According to HSE06, the strontium titanium platinum oxide Sr2TiPtO6 (space group Fm-3m) (remark: doubtful: it includes the strain energy of another functional's geometry) has a formation enthalpy of -2.45 eV atom⁻¹.
At the LDA level, wolframite-type nickel(II) molybdate (remark: doubtful: it includes the strain energy of another functional's geometry) shows a formation enthalpy of -1.82 eV atom⁻¹. In experiments on NiMoO4 (C2/m), the formation enthalpy is -251.3 kcal/mol (298 K).
At the PBEsol level, Ag7Cu (space group I4/mmm) shows a formation enthalpy of 0.04 eV atom⁻¹.
According to rev-vdW-DF2, Mg2TiVIr2Zn2 (space group P-4m2) has a formation enthalpy of -0.36 eV atom⁻¹.
According to r²SCAN, Cr2TaNbC4 (space group Imma) (Imma order with 62% unlike pairs) (remark: not the ground state) has a formation enthalpy of -0.32 eV atom⁻¹.
According to r²SCAN, the silver silicide Ag8Si (space group I4/mmm) has a formation enthalpy of 0.10 eV atom⁻¹.
At the HSE06 level, intermetallic Nb4Mo3Ni2 (space group P-3m1) (remark: doubtful: it includes the strain energy of another functional's geometry) shows a formation enthalpy of 0.09 eV atom⁻¹.
According to PBEsol, ordered Ta0.5Nb0.5Co2Al (space group P4/mmm) has a formation enthalpy of -0.46 eV atom⁻¹.
According to HSE06, the copper silicide Cu4Si (space group I4/m) has a formation enthalpy of -0.05 eV atom⁻¹.
At the HSE06 level, SnPb2STe2 (space group C2/m) (C2/m order) shows a formation enthalpy of -0.39 eV atom⁻¹.
According to MS0, SnCdSSe (space group Pmmn) has a formation enthalpy of -0.39 eV atom⁻¹.
According to PBEsol, intermetallic PdAu3Sn6 (space group P3m1) has a formation enthalpy of -0.27 eV atom⁻¹.